Computed values

When Co2 Li1 O4 in Imma is calculated with PBE+U (remark: not the ground state), the electronic density of states near the Fermi level (within about 0.4 eV) is 0.176 states/eV per atom, the spin polarization near E_F is -38.18 % and the maximum site-projected spin moment is 2.961 Bohr magnetons.
We ran DFT (PBE) on CuPt-ordered GaP0.5As0.5 (+0.5% uniaxial strain along [11-20]) (remark: without LO-TO splitting) and found that its highest phonon wavenumber at q = 0 (without LO–TO splitting) is 338 1/cm.
When ordered InP0.5Sb0.5 in P-4m2 is calculated with DFT (PBE) (remark: without LO-TO splitting), the highest phonon wavenumber at q = 0 (without LO–TO splitting) is 264 1/cm.
We ran PET-OMat-S (machine-learned potential) on Fe2 Ni1 in P-3m1 (-0.75% biaxial strain in the (10-10) plane) and found that its volume per atom is 11.3 A^3/atom.